Computed values

- MoCr2Si6 [I4/mmm]: r2SCAN volume 12 Å³/atom
- BaNbO6Pa [No. 182]: r2SCAN density 5.98 g/cm³, energy above competing phases 53 meV/atom, cohesive energy 6.92 eV/atom